Simulation summary

SiGe (space group Pmma), biaxially strained by +2.4% in the (100) plane by MACE-MPA-0 (machine-learned potential) => lowest optical phonon at the zone centre (negative if imaginary) 105.2 cm⁻¹
SnBi (space group R-3m) by PBE => density of states within about 0.2 eV of the Fermi level 0.604 states/eV per atom, mean Fermi velocity 11.45 10⁵ m/s, energy relative to the Cmce structure 68.39 meV/atom
vanadium tungsten oxide VWO₅ (space group I4mm) by PBE => density of states within about 0.2 eV of the Fermi level 0.333 states/eV per atom
BiSbSeTe₂ (space group R3m) by PET-MAD-S 1.6+D3(BJ) (machine-learned potential) (remark: without LO-TO splitting) => highest zone-center phonon 176 cm⁻¹
mercury tin zinc oxide HgSn₂ZnO₄ (space group Imm2), at 3 GPa by rev-vdW-DF2 => volume 15.6 Å³ per atom
tantalum niobium oxide TaNbO₅ (space group Pmm2), (100) biaxial strain, ε_∥ = +2%, ε_⊥ = 0 by SevenNet-0 (machine-learned potential) => energy relative to the unstrained cell 11.45 meV/atom, mean in-plane stress, positive in tension 5.937 GPa
wurtzite lithium fluoride by GW (G0W0@PBE) => theoretical band gap 12.01 eV; vs lab value: LiF (rock-salt, Fm-3m): band gap 14.0 eV (approximate)
tantalum niobium carbide TaNbC₂ (space group P4/mmm), biaxially strained by +1.5% in the (110) plane by PBEsol => theoretical band gap 0.00 eV